| Formula | Space group | Case | Functional | d(F–Ga) for the nearest Ga atom among the neighbours of F and of its original site [Å] | Stretching constant k(F–Ga) for the nearest Ga among atoms neighboring F or its starting site [eV/Å²] | d(F–Ga) for the 2nd closest Ga neighboring F or its starting site [Å] | F–Ga stretching force constant for the 2nd nearest Ga atom among the neighbors of F and of its initial site [eV/Å²] | d(F–Ga) for the 3rd closest Ga neighboring F or its starting site [Å] | Longitudinal spring constant between fluorine and its 3rd nearest gallium atom among the neighbors of its relaxed and initial positions [eV/Å²] |
|---|---|---|---|---|---|---|---|---|---|
| wurtzite GaN | P63mc | F on N's site, neutral, F relaxed off the site, like an interstitial beside a vacancy | PBEsol | 1.93 | 6.1 | 2.03 | 3.2 | 2.14 | 1.9 |